Calculated properties

Q: What does DFT (PBEsol) give for Cs4CuAuAs2 in C2/m?
A: The calculated band gap is 0.8 eV.

Q: What does SevenNet-0 (machine-learned potential) give for MgMnSi in P4/nmm (remark: doubtful: it relaxed to a cell whose proportions differ from the given one's by over 8%)?
A: The elastic constant C44 is 7.02 GPa, the Poisson's ratio (Hill average) is 0.393, the longitudinal speed of sound in a polycrystal is 5.112 km/s, the transverse speed of sound in a polycrystal is 2.145 km/s and the elastic Debye temperature is 290.4 K.

Q: What does HSE06 hybrid DFT give for orthorhombic K₃NbO₂SeS in Cmc2₁?
A: The energy relative to the Cm order is 0.427 meV/atom.

Task: estimate the DFT (PBEsol) result for tetragonal Ti₄NbCo₅ in P4/mmm (at 16 GPa).
Answer: change in volume -6.575 %

Q: What does DFT (PBEsol) give for monoclinic La₂Zn₃Cd₅ in C2?
A: The formation energy is -0.2 eV/atom.

Q: What does HSE06 hybrid DFT give for tetragonal LiTaF₆ (lithium hexafluorotantalate) in P4₂/mcm?
A: The mean electron effective mass is 3.50 m_e.

Q: What does r2SCAN meta-GGA give for Pb4Hg2SeTe5 in Cm?
A: The density is 7.066 g/cm³, the mean distance to the nearest neighbour is 2.879 Å, the lattice constant a is 15.86 Å, the lattice constant b is 4.526 Å, the lattice constant c is 12.90 Å and the β of the conventional cell is 98.75 °.

Q: What does r²SCAN-L give for orthorhombic HoSCl in Pmmn?
A: The net magnetic moment is 1.3 μB/atom.

Q: What does v2-sregTM give for cubic Pt₇Ge in Fm3̄m (+2% [110] uniaxial strain)?
A: The density of states within about 0.2 eV of the Fermi level is 1.075 states/eV per atom.

Q: What does SevenNet-l3i5 (machine-learned potential) give for Nb2TiTa2C5 in R3m?
A: The bulk modulus is 290 GPa.

Task: estimate the DFT (PBEsol) result for Nb3Cu in P4/nmm (remark: without LO-TO splitting).
Answer: highest zone-center phonon frequency 234 cm-1

Q: What does r2SCAN meta-GGA give for tetragonal V₄CrSi₃ in I4/mcm?
A: The formation energy is -0.5 eV/atom.

Q: What does AM05 give for kappa-aluminium oxide?
A: The calculated smallest direct gap is 5.060 eV.
Experiment gives Al2O3 (α, R-3c) a band gap of 8.7 eV (single crystal).

Task: estimate the DFT (PBEsol) result for Ag2Cr3TaS8 in R-3m (spins up-up-down).
Answer: calculated band gap 0.0 eV

Q: What does HSEsol give for monoclinic Pb₃Ti₂SnO₉ in Cm (ε = -4.5% along [001], all other strain components zero)?
A: The calculated band gap is 3.4 eV.

Task: estimate the r2SCAN meta-GGA result for rhombohedral Sr₄N₂FBr in R3̄m.
Answer: volume 22 Å³/atom